r2SCAN+rVV10 predicts that the reaction O-H* + TiI4 → O-TiI3* + HI (first ligand exchange) on hydroxylated monoclinic HfO2(-111) surface bearing 2.3 terminal OH and 2.3 bridging OH per nm² (1.31 nm² cell) has a length of the newly formed Ti–O bond in the product of 1.81 Å.